[MACE-MPA-0 (machine-learned potential)] Sr2HfSnO6 (C2/m): bulk modulus B = 150 GPa
[DFT (PBEsol)] TaTi2Co9 (P-3m1, #164): polycrystalline transverse sound velocity = 3.626 km s⁻¹, elastic Debye temperature θD = 537.9 K